DFT results

In4Au4TeSe7 (Pm, No. 6) was studied in LAK (remark: doubtful: it includes the strain energy of another functional's geometry), where its formation energy equals -0.53 eV/atom.

ZnIn2Se2S2 (Cmm2) was studied in vdW-DF, where its formation energy equals -0.73 eV/atom.

Within HSE06 hybrid DFT, CoAl (cobalt aluminide) (P3m1, No. 156) (remark: doubtful: it includes the strain energy of another functional's geometry) is found to have a formation energy of -0.19 eV/atom. In the lab, CoAl (Pm-3m) shows a formation enthalpy of -108 kJ/mol.

Pb4STe2Se (I4/mmm, No. 139) was studied in r2SCAN meta-GGA, where its formation energy equals -0.55 eV/atom.

Zn4AuCa5 (P4/mmm, No. 123) was studied in PET-MAD-S 1.6 (machine-learned potential), where its formation energy equals -0.36 eV/atom.

Lu4ScLa3S12 (Pm, No. 6) was studied in PET-OMAD-S (machine-learned potential), where its formation energy equals -1.92 eV/atom.

Within HSE06 hybrid DFT, PdPtSi4 (R-3m, No. 166) (remark: doubtful: it includes the strain energy of another functional's geometry) is found to have a formation energy of -0.35 eV/atom.

Within r2SCAN meta-GGA, AlIr3YB (P63/mmc, No. 194) is found to have a formation energy of -0.65 eV/atom.